Computed values

orthorhombic RbLiI₂ in Cmcm, no. 63 by DFT (PBEsol) -> Debye temperature from elastic wave velocities 96.37 K
orthorhombic La₂TaNb₃Ru₄ in C222, no. 21 by DFT (PBEsol) -> Debye temperature from elastic wave velocities 245.2 K
AgNa2BiBr6 in R3 by DFT (PBEsol) -> Debye temperature from elastic wave velocities 128.3 K
tetragonal Rb₄GaI₅ in I4, no. 79 by DFT (PBEsol) -> Debye temperature from elastic wave velocities 110.0 K
tetragonal MoCu₂ in I4/mmm, no. 139 by hybrid DFT (HSE06) -> Debye temperature from elastic wave velocities 371.4 K
tetragonal Al₂S₂Te in I4₁md, no. 109 by DFT (PBEsol) -> Debye temperature from elastic wave velocities 278.6 K
Si3GeSn2 in P3m1 by DFT (PBEsol) -> Debye temperature from elastic wave velocities 345.8 K
MgB2GeO6 in R-3 by DFT (PBEsol) -> Debye temperature from elastic wave velocities 787.0 K